Within PBEsol+DMFT, cubic PdCu₄In (F4̄3m) is found to have a long-time d-shell moment in the paramagnet (maximum over sites) of 0.013 Bohr magnetons, a maximum instantaneous local moment of a d shell of 0.615 Bohr magnetons and a quasiparticle mass enhancement factor m*/mb of 1.004.